First-principles data

Q: What does PET-OMat-S (machine-learned potential) give for La2O2Se [P-3m1] (+2% uniaxial strain along [0001], other dimensions held)?
A: The energy relative to the unstrained cell is 3.997 meV/atom and the uniaxial stress, positive in tension is 2.972 GPa.

Task: estimate the EAM (force field) result for rhombohedral CuFe [R-3m, rhombohedral].
Answer: lowest optical phonon at the zone centre (negative if imaginary) 94.83 cm⁻¹

Q: What does PET-MAD-S 1.6 (machine-learned potential) give for CaZnPI [R3m]?
A: The bulk modulus is 27 GPa.

In experiments on WC (P-6m2), the longitudinal speed of sound is 6900 m/s, the transverse speed of sound is 3980 m/s and the Debye temperature is 493 K (calorimetric). In experiments on WC (hexagonal, P-6m2), the Poisson's ratio is 0.22.
Task: estimate the PET-MAD-S 1.6 (machine-learned potential) result for hexagonal WC [P63mc, hexagonal].
Answer: elastic constant C44 18.40 GPa, Poisson's ratio (Hill average) 0.432, longitudinal speed of sound in a polycrystal 4.890 km/s, transverse speed of sound in a polycrystal 1.692 km/s and elastic Debye temperature 246.5 K